[DFT (r2SCAN)] 2H-tungsten diselenide in P63/mmc, Ti substituting for W (TiW), 2H structure, lattice parameters fixed at measured values, net charge 0 (remark: such values missed their lab check, which had only other elements; the ground state's spin is unsure): average change in selenium 3d binding energy from its perfect-crystal value for 6 atoms 2.5 Å from the defect center (initial-state approximation) = -0.47 eV, average change in tungsten 4f binding energy from its perfect-crystal value for 6 atoms 3.3 Å from the defect center (initial-state approximation) = -0.15 eV, average change in selenium 3d binding energy from its perfect-crystal value for 3 atoms 4.1 Å from the defect center (initial-state approximation) = -0.09 eV